Simulation summary

Measurements on Bi (R-3m) find a density of 9750 kg/m³ (at STP) and a cohesive energy of 50 kcal/mol, or 2.17 eV per atom (298 K). r2SCAN+rVV10 gives simple cubic bismuth a ρ of 10.27 g/cm3, a formation energy with respect to competing phases of 53 meV atom⁻¹, an E_coh per atom of 2.49 eV atom⁻¹ and a DOS at EF of 0.53 per eV per atom.
DFT-PBE gives La2HfO5 (space group Cmcm) a heat of formation of -3.2 eV atom⁻¹.
DFT-r2SCAN predicts that TaMo3B2C2 (space group Amm2) has a K0 of 331 GPa.
r2SCAN+rVV10 gives ZnMn₂S₃ (space group Cm) a volume per atom of 20 Å³/atom.
DFT-HSE06 gives Na₃LuBr₆ (space group P2₁/c) a calculated energy band gap of 5.5 eV.
r2SCAN+rVV10 gives LuHfTe (space group I4/mmm) a volume per atom of 23 Å³/atom.
DFT-r2SCAN predicts that RbTe (space group P6̄2m) has a volume per atom of 48 Å³/atom.
DFT-PBE gives LuIn₃Cl₆ (space group R3) a volume per atom of 35 Å³/atom.
DFT-HSE06 predicts that pyrochlore lutetium stannate has a calculated smallest direct band-gap energy Eg,dir of 4.46 eV, a calculated electronic band gap Eg with SOC included of 4.44 eV, a ρ of 8.50 g/cm3 and a formation energy with respect to competing phases of -21 meV atom⁻¹.
DFT-r2SCAN gives NpAl₂ (space group Fd3̄m) a heat of formation of -0.4 eV atom⁻¹.
DFT-r2SCAN gives CuZn5Ga (space group C2/m) (no spin) a volume per atom of 15 Å³/atom.
DFT-HSE06 gives Cs₂I₃ (space group P4/mmm) a calculated smallest direct band-gap energy Eg,dir of 2.56 eV.